{"compound": "F diffusion along the coincidence interface of Ir(111) with Ti-terminated TiN(111)", "system": "matched at 16:13 surface cells, rotated by 13.9°, TiN strained by 0.8% and 0.8%", "method": "r²SCAN", "remark": "this method missed its lab check; an idealized interface; metastable, as the host can rebuild around the defect", "ΔE_seg (reference: most stable solute site in bulk Ir, negative = segregation favored) [eV]": -3.01}
{"compound": "Cl diffusion along the Σ5 (001) twist grain boundary in fcc Ir", "method": "r²SCAN", "remark": "this method missed its lab check", "ΔE_seg (reference: most stable solute site in bulk Ir, negative = segregation favored) [eV]": -2.16}